Computed values

Li23TlNb8O32 (space group Cm); HSE; computed band gap with SOC: 3.52 eV; density ρ: 4.23 g/cm3; decomposition energy (negative if stable): 51 meV/atom
Ba₃La₂O₆ (barium lanthanum oxide) (space group P-3m1), neutral Vac_O defect, at the O-rich extreme; r²SCAN; formation energy: 6.07 eV
Nb₄BeC₂ (niobium beryllium carbide) (space group C2/m), (101)-oriented surface; RPBE; energy of nitrogen adsorption with the revised Perdew–Burke–Ernzerhof (RPBE) functional: -3.33 eV
NaLaTe₂ (sodium lanthanum telluride) (space group P2₁/m); r²SCAN; density ρ: 5.35 g/cm3; cohesive energy (E_coh): 3.96 eV atom⁻¹
Y₅S₇ (yttrium sulfide) (space group C2/m), (31-1)-oriented surface; r²SCAN+rVV10; workfunction: 2.89 eV
Rb7O3 (space group P2/m), (001) surface; r²SCAN+rVV10; surface energy: 0.06 J/m2
Zr4PtGa (space group I422), (211) surface; r²SCAN; r2SCAN-calculated energy of nondissociative adsorption of H₂S: -1.02 eV
polar orthorhombic zirconia, neutral Vac_O defect, at the O-rich extreme; r²SCAN; formation energy: 6.28 eV
KPt₅ intermetallic (space group P6/mmm); r²SCAN; net spin moment: 0.00 Bohr magnetons per atom
ordered NiGe₀.₅Si₀.₅ (space group P2₁/m); r²SCAN; density ρ: 7.18 g/cm3; decomposition energy (negative if stable): 33 meV/atom; cohesive energy (E_coh): 4.83 eV atom⁻¹; density of states at the Fermi energy: 0.27 per eV per atom
Sr2SF2 (space group P-3m1); r²SCAN; density ρ: 3.94 g/cm3; decomposition energy (negative if stable): 27 meV/atom; cohesive energy (E_coh): 5.16 eV atom⁻¹
magnesium tantalate (space group P4₂/mnm); r²SCAN; G-modulus: 104 GPa; Young modulus: 265 GPa